{"compound": "TiNb3C2N2", "space_group": "P3m1", "method": "PET-OMAD-S (machine-learned potential)", "bulk modulus [GPa]": 263}
{"compound": "ordered In0.5Al0.5N", "space_group": "Pmn21, orthorhombic", "method": "MACE-MPA-0+D3(BJ) (machine-learned potential)", "bulk modulus [GPa]": 147}